1. Mo atom inserted into amorphous TiSi2O6, charge 0, mean over cells: HSE06 on r²SCAN geometries (remark: not checked against measurements; a learned potential made the glass; charge or spin leaves the guest in some cells; an electronic state is unsure) barrier to diffuse 10 Å from its lowest-energy site 2.65 eV
2. Ir atom inserted into amorphous Y2O3, charge 0, mean over cells: r²SCAN (remark: not checked against measurements; a learned potential made the glass) barrier to diffuse 10 Å from its lowest-energy site 3.07 eV
3. Mo atom inserted into amorphous Al2SiO5, charge 0, mean over cells: DD-PBE0 on r²SCAN geometries (remark: not checked against measurements; a learned potential made the glass; an electronic state is unsure; may be too low, as a lower state was found; a lower path may be missing) barrier to diffuse 10 Å from its lowest-energy site 2.08 eV
4. Ir atom inserted into amorphous HfAl2O5, charge +1, mean over cells: HSE06 on r²SCAN geometries (remark: not checked against measurements; a learned potential made the glass; may be too low, as a lower state was found; a lower path may be missing; an electronic state is unsure) barrier to diffuse 10 Å from its lowest-energy site 4.19 eV
5. Ru atom inserted into amorphous GeO2, charge 0, mean over cells: PBEsol on r²SCAN geometries (remark: not checked against measurements; a learned potential made the glass; an electronic state is unsure; a lower path may be missing) barrier to diffuse 10 Å from its lowest-energy site 2.75 eV
6. single Ag impurity in organosilicate low-k glass (SiCOH) with one methyl group for each three Si, charge 0, mean over cells: r²SCAN (remark: not checked against measurements; the glass is a bond-switching model; a lower path may be missing) barrier to diffuse 10 Å from its lowest-energy site 0.42 eV
7. Ir atom inserted into amorphous ZrSiO4, charge 0, mean over cells: PBEsol on r²SCAN geometries (remark: not checked against measurements; a learned potential made the glass; a lower path may be missing) barrier to diffuse 10 Å from its lowest-energy site 2.47 eV
8. Ga atom inserted into amorphous La2Si2O7, charge +3, mean over cells: PBEsol on r²SCAN geometries (remark: not checked against measurements; a learned potential made the glass; a lower path may be missing) barrier to diffuse 10 Å from its lowest-energy site 3.07 eV
9. Ru atom inserted into amorphous SnO2, charge +4, mean over cells: DD-PBE0 on r²SCAN geometries (remark: not checked against measurements; a learned potential made the glass; charge or spin leaves the guest in some cells; an electronic state is unsure; a saddle is unconfirmed; a lower path may be missing) barrier to diffuse 10 Å from its lowest-energy site 8.19 eV
10. Ag atom inserted into amorphous La2Si2O7, charge 0, mean over cells: r²SCAN (remark: not checked against measurements; a learned potential made the glass) barrier to diffuse 10 Å from its lowest-energy site 1.83 eV
11. an extra Hf atom in amorphous InGaZnO4, charge +4, mean over cells: r²SCAN+rVV10 on r²SCAN geometries (remark: not checked against measurements; a learned potential made the glass; a lower path may be missing) barrier to diffuse 10 Å from its lowest-energy site 4.49 eV
12. interstitial Ag atom in OSG (SiCOH) with two methyl groups per three Si atoms, charge 0, mean over cells: DD-PBE0 on r²SCAN geometries (remark: not checked against measurements; the glass is a bond-switching model) barrier to diffuse 10 Å from its lowest-energy site 0.36 eV
13. W atom inserted into amorphous HfO2, charge +5, mean over cells: HSE06 on r²SCAN geometries (remark: not checked against measurements; a learned potential made the glass; a saddle is unconfirmed; a lower path may be missing) barrier to diffuse 10 Å from its lowest-energy site 6.93 eV
14. an extra Co atom in hydrogenated amorphous carbon (a-C:H) with 36% H, charge 0, mean over cells: HSE06 on r²SCAN geometries (remark: not checked against measurements; the glass is a bond-switching model; charge or spin leaves the guest in some cells; the glass settles at the lowest site, which raises the barrier; a lower path may be missing) barrier to diffuse 10 Å from its lowest-energy site 2.57 eV
15. Ti atom inserted into amorphous HfAl2O5, charge +4, mean over cells: r²SCAN (remark: not checked against measurements; a learned potential made the glass; a lower path may be missing) barrier to diffuse 10 Å from its lowest-energy site 4.95 eV
16. interstitial Rh atom in amorphous SiOC with 9% C and no H, charge 0, mean over cells: r²SCAN (remark: not checked against measurements; the glass is a bond-switching model) barrier to diffuse 10 Å from its lowest-energy site 2.26 eV
17. Ru atom inserted into amorphous As2Se3, charge 0, mean over cells: PBEsol on r²SCAN geometries (remark: not checked against measurements; a learned potential made the glass; charge or spin leaves the guest in some cells; an electronic state is unsure; the guest binds to a flaw of the glass in some cells; a lower path may be missing) barrier to diffuse 10 Å from its lowest-energy site 2.57 eV
18. single Co interstitial in densified amorphous SiO2, charge +1, mean over cells: r²SCAN (remark: not checked against measurements; the glass is a bond-switching model) barrier to diffuse 10 Å from its lowest-energy site 0.70 eV
19. Li atom inserted into amorphous HfAl2O5, charge +1, mean over cells: r²SCAN+rVV10 on r²SCAN geometries (remark: not checked against measurements; a learned potential made the glass) barrier to diffuse 10 Å from its lowest-energy site 1.85 eV
20. single Co impurity atom in low-density glassy SiO2, charge 0, mean over cells: HSE06 on r²SCAN geometries (remark: not checked against measurements; the glass is a bond-switching model; an electronic state is unsure) barrier to diffuse 10 Å from its lowest-energy site 1.03 eV
21. Mo atom inserted into amorphous Hf2Si2O5N2, charge +2, mean over cells: HSE06 on r²SCAN geometries (remark: not checked against measurements; a learned potential made the glass) barrier to diffuse 10 Å from its lowest-energy site 3.54 eV
22. a-SiOₓ with x = 1.5 and one extra Ir atom, charge +1, mean over cells: r²SCAN (remark: not checked against measurements; the glass is a bond-switching model; an electronic state is unsure; a lower path may be missing) barrier to diffuse 10 Å from its lowest-energy site 4.58 eV
23. Rh atom inserted into amorphous GeO2, charge +1, mean over cells: HSE06 on r²SCAN geometries (remark: not checked against measurements; a learned potential made the glass) barrier to diffuse 10 Å from its lowest-energy site 1.24 eV
24. excess Sb atom in a SiC:H dielectric with 42% H, charge 0, mean over cells: HSE06 on r²SCAN geometries (remark: not checked against measurements; the glass is a bond-switching model; a lower path may be missing) barrier to diffuse 10 Å from its lowest-energy site 3.08 eV